First-principles data

Compound, Symmetry, Case, Method, Remark, Result, experiment
fcc silver (1 1 0) surface, -, 4.2 Å film, CHGNet 0.3.0 (machine-learned potential), -, specific surface energy 0.65 J/m^2, Ag (Fm-3m): mean surface energy 1.14 J/m²
thiospinel FeSc2S4, -, -, MS2, -, calculated E_g 0.00 eV, -
BaZn2, Imma, "La substituting for Ba, 1 in 8", PBE, -, unit cell dimension a 5.017 angstrom; b-axis length 8.104 angstrom; mean dopant-site bond length (CN = 18) 3.720 angstrom; ΔV/V (per-atom volumes) -8.825 %, -
2H-molybdenum disulphide, P63/mmc, "Bi on the Mo site, 1 in 8", PBE+D3(BJ), -, calculated HOMO-LUMO gap 0.000 eV, -
ScGa2N3, P3m1, "neutral vacant Ga site (site 2 of 4), 48-atom cell, from the pure elements", LDA, -, defect formation energy 7.66 eV, -
In3GaN4, Cm, "(010) surface, 3.4 Å film", MACE-MPA-0 (machine-learned potential), -, specific surface energy 0.98 J/m^2, -
GaAlN2, P3m1, "(11-20) surface, 4.7 Å film", PBEsol, -, calculated E_g 1.61 eV, -
RbSn3 (0001) surface, P63/mmc, 10.7 Å film, vdW-DF-cx, -, ionization energy 3.35 eV, -
In3Sn (0 1 0) surface, Cm, 11.0 Å film, PBE, doubtful, density of electronic states g(E) within roughly 0.2 eV on either side of the Fermi level 0.246 states/eV per atom, -
bcc niobium, -, -, PBE, doubtful, density of electronic states g(E) within roughly 0.4 eV on either side of the Fermi level 1.390 states/eV per atom, -
CdSiBi2, I-42d, "(110) surface, 11.5 Å film", HSEsol, -, ionization energy 4.60 eV, -
NbSiC2, P63mc, "neutral C on the Si site, 32-atom cell", r2SCAN, -, density of electronic states g(E) within roughly 0.4 eV on either side of the Fermi level 0.323 states/eV per atom, -
AgCuF4, P21/c, "(001) surface, 10.6 Å film", LDA, -, density of electronic states g(E) within roughly 0.2 eV on either side of the Fermi level 0.521 states/eV per atom, -
lithium zirconium nitride, P-3m1, "neutral vacant Zr site, 45-atom cell", PBE, "doubtful: the moment doesn't fit the electron count, so bands are partly filled on this k-mesh", net spin magnetization integrated over the cell 1.874 μ_B; highest spin moment of any atom 0.175 μ_B, -
PbSnSe2, R-3m, "(11-20) surface, 6.4 Å film", PBE, doubtful: it includes the strain energy of another functional's geometry, specific surface energy 0.46 J/m^2, -
ordered Sn0.25Si0.5Ge0.25O2, P-1, -, TASK, -, reciprocal of the direction-averaged inverse hole effective mass 1.392 m_e, -